r²SCAN predicts that a Br_N center in ordered Ga0.125Al0.875N (Cm, No. 8) (ordered alloy, 4b site with 3 Al and 1 Ga nearest neighbors at an average distance of 1.90 Å) has a distance from the Br atom to its nearest neighbour, Al (charge +2) of 2.33 Å, a displacement of the Br atom from the lattice site (charge +2) of 0.10 Å, a distance from the Br atom to its nearest neighbour, Al (charge +1) of 2.32 Å, a displacement of the Br atom from the lattice site (charge +1) of 0.14 Å, a distance from the Br atom to its nearest neighbour, Al (charge 0) of 2.33 Å and a displacement of the Br atom from the lattice site (charge 0) of 0.20 Å. r2SCAN ΔSCF on HSE06 geometries gives a Si atom (bonded to 1 O at 1.64 Å and 3 Si at 2.35 to 2.37 Å; bonded to the added O; 1.1 Å into the Si0.75Ge0.25 from the interface) at an N dangling bond (backed by two Si) with O in place of the N (charge 0; 0.1 Å into the amorphous SiO2 from the interface) in a stack of Si0.75Ge0.25(110) strained to Si, with nitrided SiO2 on top (remark: atoms' shifts narrowly missed their lab check; one small model of the interface; the frozen core made Si's shifts 12% too large in test molecules) a core-level Si 2p binding-energy shift (relative to the mean line inside the Si0.75Ge0.25 without the defect) of 0.74 eV. r²SCAN gives an O atom (bonded to 2 In and 1 Zn at 1.91 to 2.16 Å) in In-Ga-Zn oxide (amorphous, 5:1:6 metal atomic ratio) (quenched structure 7, no defects) (remark: such values missed their lab check; a learned potential made the glass) a quadrupole coupling C_Q of ¹⁷O of 4.12 MHz and a field-gradient asymmetry η of 0.64. r2SCAN+rVV10 predicts that SiH2(NEt2)2 adsorbed on fluorinated rutile SnO2(110), with 4.7 terminal F and 4.7 bridging F per nm² (adsorbed without dissociation, 0.58/nm²) (remark: the gap nearly closes, so it's sensitive to the cell and method; at best metastable, as a reacted form is lower in r2SCAN+rVV10) has a nonlocal dispersion term of the adsorption energy of -0.56 eV. HSE06 predicts that a Ga dangling bond back-bonded to three As atoms near the HfO2/GaAs(110) interface (1.0 Å into the GaAs from interface 2, the lower (110) face of GaAs against HfO2, total charge 0, reaction: Ga• + NH3 → Ga-NH2 + H) (remark: one path at one site in one model; the released atom ends up bonded, not free; not checked against measurements) has an energy of the transition state relative to the neutral dangling bond alone and NH3 in the gas of 1.27 eV and an energy of the final state relative to the neutral dangling bond alone and NH3 in the gas of 0.29 eV. HSE06//r2SCAN+rVV10 gives hydroxylated monoclinic ZrO2(001), with 7.5 bridging OH per nm², after adsorbing 3.7 HCl per nm² (1.07 nm² cell) a highest occupied level of the slab's upper half (relative to vacuum) of -8.60 eV and a lowest unoccupied level of the slab's upper half (relative to vacuum) of -3.66 eV. DD-PBE0 on HSE06 geometries gives a Ti_Mg-V_O pair in magnesium oxide (MgO) (charge 0, spin 1, about C4v symmetry, nucleus: Ti with 5 O at 2.14 to 2.27 Å, part of the defect and with the most spin) (remark: not checked against measurements) a quadrupole coupling eQVzz/h of ⁴⁷Ti of -31.6 MHz. HISS predicts that a Zr_Ga-V_O pair in β-gallium oxide (C2/m, No. 12) (occupying the Ga(6 O, mean 2.00 Å) and O(4 Ga, mean 2.01 Å) sites, net magnetization 1 μB in charge state +2 and 0 μB in charge state +1, metastable configuration in charge states +2 and +1) (remark: one charge is never the lowest (negative U); the pair isn't bound at some charges; the host also self-traps holes; such values missed their lab check) has an emission width at 0 K (hole capture at charge +1) of 0.53 eV. HSE06 gives O on N's site next to interstitial H in BN (F-43m) (charge +1, spin 1/2, about C3v symmetry, nucleus: B with 1 H at 1.22 Å and 3 N at 1.51 Å, 1.22 Å from the atom with the most spin) (remark: this charge is never the stable one; in a test radical the isotropic part was over 25% off the all-electron value) a principal ¹¹B hyperfine value (smallest in size) of 24.2 MHz, a principal ¹¹B hyperfine value (middle in size) of 24.2 MHz, a principal ¹¹B hyperfine value (largest in size) of 147 MHz and a core-polarization part of the isotropic ¹¹B hyperfine coupling of -54.1 MHz. RPBE on rescaled rev-vdW-DF2 geometries predicts that outward diffusion of C at the Mo(100) surface (1.3 C atoms/nm², from its most stable site 2.15 to 4.3 Å deep to that up to 2.15 Å deep) (remark: the same calculation in rev-vdW-DF2 missed its lab check) has an overall barrier (without zero-point energy) of 1.42 eV. LAK on r2SCAN geometries gives an O atom (bonded to 2 In and 1 Zn; 3.96 Å from the defect) at an O vacancy holding one H (charge -1; as H on metal; the missing O was bonded to 2 In and 2 Zn; nearest metals Zn at 1.8 Å, Zn at 1.9 Å, In at 2.4 Å, In at 3.1 Å and Zn at 3.5 Å) in In-Ga-Zn oxide (amorphous, 2:1:3 metal atomic ratio) (remark: such values missed their lab check; a learned potential made the glass; the structure isn't a minimum in HSE06; it may ionize in a larger cell; metals trap two of the electrons, and in HSE06 such forms are almost never as stable as charge +1) a quadrupole coupling C_Q of ¹⁷O of 3.99 MHz. PBEsol on HSE06 geometries gives an Y_Al-Zn_Al pair in aluminum nitride (AlN) (charge 0, spin 1/2, about Cs symmetry, nucleus: Zn with 4 N at 1.97 to 2.07 Å, part of the defect, 2.07 Å from the atom with the most spin) (remark: the isotropic part lacks core polarization) an isotropic ⁶⁷Zn hyperfine coupling a of -14.8 MHz and an axial ⁶⁷Zn hyperfine coupling b (A∥ = a + 2b) of 3.84 MHz. r²SCAN gives a Ga atom (bonded to 4 O; 2.95 Å from the defect) (the lower in coupling of 2 such) at an O vacancy (charge +2; the missing O was bonded to 1 In and 2 Ga; nearest metals Ga at 1.7 Å, In at 2.3 Å, Ga at 2.9 Å, Ga at 3.0 Å and In at 3.5 Å) in In-Ga-Zn oxide (amorphous, 3:2:1 metal atomic ratio) (remark: such values missed their lab check; a learned potential made the glass; the sign means little, as η is near 1) a quadrupole coupling C_Q of ⁷¹Ga of -13.1 MHz and a field-gradient asymmetry η of 0.97. rev-vdW-DF2 gives the reaction ZrI3* → ZrI2* + I* on Al-terminated D023-ZrAl3(110) a Zr-I distance in the transition state (breaking bond) of 3.63 Å, a magnitude of the transition state's imaginary frequency (rigid slab) of 22 cm-1, a net Bader charge on the adsorbate in the transition state of -0.83 e and a zero-point correction to the forward barrier of 0.00 eV. PBEsol on HSE06 geometries gives a Ge_Al-N_O pair in alpha-alumina (charge -1, spin 1/2, about C1 symmetry, nucleus: O with 3 Al at 1.82 to 1.98 Å and 1 Ge at 1.98 Å, 1.98 Å from the atom with the most spin, mean of 2 alike) (remark: this charge is never the stable one) an isotropic ¹⁷O hyperfine coupling a of -125 MHz, an axial ¹⁷O hyperfine coupling b (A∥ = a + 2b) of -15.5 MHz, a quadrupole coupling eQVzz/h of ¹⁷O of 2.14 MHz and a net spin on the atom (in its Voronoi cell) of 0.103 electrons. RPBE on r2SCAN geometries gives vacancy-mediated Ni diffusion in palladium silicide (Pd2Si) (P-62m, No. 189) (substitutional on the Pd site, paired with V_Pd) (remark: not checked against measurements; activation energies built on it missed their lab check) a migration barrier (along [001]) of 1.02 eV, a upper bound on the migration barrier (in all three dimensions) of 1.25 eV and a top of the highest hop in which the guest moves (above the lowest guest-vacancy pair) of 1.01 eV. rev-vdW-DF2 gives the band of the symmetric Ir-O stretch of OH bonded to two Ir (one mode per cell) at the reacting site after the step H2O → OH* + H* (H2O dissociates at a bond to H) on clean Ir(111) (in-plane cell area of 1.0 nm²) (remark: such values missed their lab check in r2SCAN+rVV10; the product may have lower forms) a harmonic wavenumber of 422 cm-1. r2SCAN+rVV10//rev-vdW-DF2 gives SiCl4/RhSi(011) (MnP-type, b < a < c setting, Si-terminated) with 12.6 Si/nm² preadsorbed (in-plane cell area 1.58 nm²) (remark: the same calculation in rev-vdW-DF2 missed its lab check on clean surfaces; the search may have missed a lower arrangement of the layer) an adsorption energy (negative if bound) of -0.46 eV and a change in adsorption energy from the clean surface (positive if weaker) of 0.05 eV. HSE06 predicts that Ga on Si's site near the interface of amorphous SiO2 on amorphous InGaZnO4 (1.0 Å into the amorphous SiO2 from interface 2, at a site bonded to 4 O, Fermi level at the VBM of amorphous InGaZnO4, against α-Ga and Si) (remark: one site in one model; a hybrid's energy for a metal is a doubtful reference; not checked against measurements) has a formation energy (charge +1) of 3.62 eV, a formation energy (charge 0) of 5.20 eV and a formation energy (charge -1) of 5.84 eV. r2SCAN with half a core hole predicts that an O atom (neighbours Ga at 1.83 Å (which has 4 O), Zn at 1.97 Å (4 O), Zn at 2.07 Å (4 O), Zn at 2.31 Å (4 O)) in amorphous Ga-Zn oxide (Ga:Zn = 1:1) (defect-free, quenched sample 3, 1 eV broadening, energy scale calibrated to ZnO's measured peak) (remark: such values missed their lab check; a learned potential made the glass) has an onset of the O K-edge absorption (where the cross-section reaches 0.25 Mb) of 532.30 eV, a centroid of the O K-edge absorption (over 528 to 548 eV) of 538.83 eV and a peak energy of the O K-edge absorption (the only peak) of 538.0 eV. r²SCAN gives a P_i center in tungsten carbide (WC) (P-6m2, No. 187) (P on the C site with the host atom pushed off it, p(P2) = 1 bar, assuming no compound formation) (remark: not checked against measurements; the small cell strains the interstitial, raising its energy) a log10 of the solubility in P atoms per host atom (100 °C) of -73.6, a log10 of the solubility in P atoms per host atom (400 °C) of -42.9 and a log10 of the solubility in P atoms per host atom (800 °C) of -28.6. optB88-vdW//rev-vdW-DF2 predicts that the Nb(CH3)3Cl2* → Nb(CH3)3Cl* + Cl* step on Si-terminated NbSi2(10-12) at a CH3 precoverage of 6.5 nm⁻² (in-plane cell area 1.53 nm²) (remark: the same calculation in rev-vdW-DF2 missed its lab check on clean surfaces' barriers; the surface itself rearranges; the barrier may be far too high, as the path may not begin at the reactant's lowest pose; the layer rearranges into a higher form than its reference, and a lower one may exist; may include a further rebuilding of the surface; no saddle was found on the path) has an energy of the proposed path's top above the adsorbed reactant of 2.02 eV. r²SCAN predicts that an In atom (bonded to 5 O; 3.22 Å from the defect) at interstitial H (charge +1; as a hydroxyl; nearest metals In at 2.6 Å, In at 2.7 Å, Ga at 2.7 Å, In at 2.8 Å and In at 3.0 Å) in In-Ga-Zn oxide (amorphous, 2:1:2 metal atomic ratio) (remark: not checked against measurements; a learned potential made the glass; without the cell's charged background, about 0.2 eV higher per unit of positive charge; with the core hole its sign may differ) has an initial-state In 1s binding-energy shift (relative to its element's mean in the defect-free film) of 0.08 eV and an initial-state In 1s binding-energy shift (relative to the same atom without the defect) of 0.23 eV. r²SCAN predicts that cobalt aluminide (CoAl) (Pm-3m, No. 221) (uniaxial tension along [111] superimposed on a constant hydrostatic tensile stress of 2 GPa, other stress components relaxed, stress and strain relative to the hydrostatic state) (remark: run without spin, though a magnetic state lies lower at the highest stress) has a volume change (at 30% tensile strain) of 16.9 % and a volume change (at 32.5% tensile strain) of 18.1 %.